Calculated properties

When an In atom (neighbours O at 2.12, 2.25, 2.26, 2.28 and 2.30 Å; H at 1.90 Å; nearest metal Ga at 2.99 Å; 1.9 Å from the defect) at interstitial H (charge -1; as H on metal; nearest metals In at 1.9 Å, In at 1.9 Å, Zn at 2.9 Å, Ga at 3.1 Å and Zn at 3.7 Å) in a-InGaZnO4 cooled at a rate of 270 × 10¹² K/s is calculated with r2SCAN ΔSCF (remark: not checked against measurements; a learned potential made the glass; usually not the lowest form at this charge; without the cell's charged background, about 0.2 eV higher per unit of positive charge), the In 3d binding energy relative to the average for indium in the defect-free film is 0.21 eV.